Computed values

We ran r2SCAN with semicore states on an In atom (bonded to 6 O at 2.14 to 2.37 Å) in amorphous In-Ga-Zn oxide (In:Ga:Zn = 3:1:1) (defect-free, quenched sample 3) (remark: such values missed their lab check, which had only other elements; a learned potential made the glass) and found that its C_Q (e²qQ/h) of ¹¹⁵In is -106 MHz.

We ran r2SCAN ΔSCF on an In atom (with a share of the trapped electrons; neighbours O at 2.17, 2.17, 2.37, 2.47 and 2.56 Å; nearest metal In at 2.79 Å; 3.9 Å from the defect) at an O vacancy holding one H (charge -1; as H on metal; the missing O was bonded to 1 In, 1 Ga and 1 Zn; nearest metals Ga at 1.9 Å, Zn at 1.9 Å, In at 2.2 Å, In at 3.5 Å and Ga at 3.5 Å) in amorphous phase of In-Ga-Zn-O with 2:1:2 cation stoichiometry (remark: not checked against measurements; a learned potential made the glass; it may ionize in a larger cell; metals trap two of the electrons, and in HSE06 such forms are almost never as stable as charge +1; without the cell's charged background, about 0.2 eV higher per unit of positive charge) and found that its EB(In 3d) − ⟨EB(In 3d, defect-free film)⟩ is -0.69 eV.

We ran DFT-PBEsol on bcc Mo symmetric tilt Σ9 (221)/[1-10] GB with C solute (1 solute atom per 0.89 nm²) (remark: the same calculation in r2SCAN missed its lab check) and found that its impurity segregation energy at the preferred site with respect to an interstitial position in bulk Mo (negative = exothermic) is -2.19 eV.

When the Σ7 (21-30) twin boundary in WC-type WC is calculated with DFT-PBEsol (remark: not checked against measurements), the work of separation into two free surfaces is 5.26 J m⁻².

We ran HSE06 on r2SCAN geometries on a Zn atom (neighbours O at 1.91, 2.00 and 2.08 Å; nearest metal Ga at 2.77 Å; 3.38 Å from the defect) at an O vacancy holding one H (charge 0; as H on metal; the missing O was bonded to 3 Ga; nearest metals Ga at 1.8 Å, Ga at 1.9 Å, Ga at 2.8 Å, Ga at 2.9 Å and Zn at 3.4 Å) in amorphous Ga-Zn oxide (Ga:Zn = 5:1) (remark: not checked against measurements; a learned potential made the glass; the structure isn't a minimum in HSE06; the isotropic part lacks core polarization; this form is never the stable one in HSE06) and found that its A_iso(⁶⁷Zn) is 270 MHz, its ⁶⁷Zn hyperfine tensor eigenvalue closest to zero is 260 MHz, its zinc-67 principal hyperfine parameter A of intermediate magnitude is 261 MHz and its principal ⁶⁷Zn HFCC (largest in magnitude) is 289 MHz.

When the reaction Si-H* + SnCl4 → Si-SnCl3* + HCl on Si(100)-(2×1), with one H on each dimer atom (1.18 nm² cell) is calculated with rev-vdW-DF2//r2SCAN+rVV10 (remark: not checked against measurements), the reaction energy to the fully separated products, referenced to the separated reactants is -0.39 eV.

When Zn in place of one Si atom 2.7 Å below the Si-terminated hexagonal MoSi2(10-11) surface is calculated with RPBE on rescaled rev-vdW-DF2 geometries (remark: the same calculation in rev-vdW-DF2 missed its lab check on pure metals), the formation energy of substitutional Zn on the Si site (referenced to the elemental solids) is 0.93 eV and the energy of the impurity at this site relative to the same kind of site 4.5 Å deep (negative means more stable here) is -0.03 eV.

When a 5-layer stack of GaS in AbbA BccB CaaC AbbA BccB stacking (stacking notation starts at the bottom, capitals mark anions) is calculated with rev-vdW-DF2 (remark: not checked against measurements), the valence-band maximum (VBM) vs. vacuum above the slab is -5.904 eV and the E_CBM − E_vac (top side) is -4.222 eV.

We ran PBEsol ΔSCF on HSE06 geometries on an N atom (bonded to 1 Al at 1.83 Å and 3 Ga at 1.93 to 1.96 Å; 1.1 Å into the GaN from the interface at the N face (000-1) of GaN) in a stack of Al2O3 on GaN(0001) (remark: atoms' shifts narrowly missed their lab check; one small model of the interface; the glass has partly ordered) and found that its N 1s core-electron binding energy shift (ΔCEBE), with the GaN interior average set to zero is -0.05 eV, its initial-state N 1s binding-energy shift with respect to the average line position in the GaN interior is -0.34 eV and its final-state contribution to the N 1s core-level shift relative to the mean line inside the GaN is 0.29 eV.

We ran CCSD(T)//ωB97X-D3(BJ) on dissociative electron attachment to gas-phase CH2FBr yielding Br⁻ and CH2F (remark: not checked against measurements) and found that its thermochemical reaction threshold ΔE(0 K) is -0.36 eV.

We ran PBEsol (partly with r2SCAN force constants) + T-matrix and Boltzmann transport on the nitrogen monovacancy (V_N) in wurtzite aluminium nitride (charge state +3, free-carrier scattering neglected, directionally averaged) (remark: the same calculation in r2SCAN missed its lab check on dopants that give free carriers; the defect's scattering is probably a little low; a lower structure may have been missed; this charge state may not be the stable one) and found that its κ_lat(300 K) at a defect concentration of 1×10¹⁷ cm⁻³ is 312 W/m-K, its 300 K lattice thermal conductivity at a defect density of 1E18 cm-3 is 304 W/m-K, its kL (300 K, defect conc. 1e19 cm⁻³) is 251 W/m-K, its κph (T = 300 K, N_def = 1 × 10²⁰ cm⁻³) is 125 W/m-K and its lattice part of the thermal conductivity at room temperature with 1 × 10²¹ defects per cm³ is 40.4 W/m-K.

When the reaction C4H12NSi* + H2 → C4H13NSi + H* at a full inhibitor layer of bis(dimethylamino)dimethylsilane (bound by SiMe2(NMe2)2 → SiC4H12N* + C2H6N*; 1.3 per nm²) on pristine W(110) (A = 1.48 nm², P = 10 Pa) is calculated with transition-state theory on optB88-vdW//r2SCAN+rVV10 (remark: r2SCAN+rVV10 missed its lab check on layers' densities and losses; the adsorbed product is no minimum; the loss may only thin the layer; the products lie above the transition state; the saddle covers only an earlier part of the step; the saddle may be that of another motion), the log10 of the net turnover frequency in s⁻¹ at 150 °C, neglecting competing reactions is -9.5, the log10 of the net turnover frequency in s⁻¹ at 250 °C, neglecting competing reactions is -4.5, the log10 of the net turnover frequency in s⁻¹ at 350 °C, neglecting competing reactions is -2.3 and the log10 of the net turnover frequency in s⁻¹ at 450 °C, neglecting competing reactions is -0.7.